r2SCAN+rVV10//rev-vdW-DF2 gives SiF3N(CH3)2/NbSi2(10-12) (Si-terminated) (remark: the same calculation in rev-vdW-DF2 missed its lab check on binding energies) a harmonic free energy of adsorption at 10 Pa (200 °C) of 0.71 eV, a harmonic free energy of adsorption at 10 Pa (300 °C) of 0.97 eV and a harmonic free energy of adsorption at 10 Pa (400 °C) of 1.23 eV. scalar-relativistic r2SCAN predicts that a single gas-phase pair of neutral Ga and I atoms (lowest state found, referenced to the free atoms) (remark: not checked against measurements) has an interaction energy (0.7 Å apart) of 784.9 eV, an interaction energy (0.8 Å apart) of 477.1 eV, an interaction energy (0.9 Å apart) of 290.7 eV, an interaction energy (1 Å apart) of 180.1 eV, an interaction energy (1.1 Å apart) of 114.5 eV and an interaction energy (1.2 Å apart) of 74.32 eV.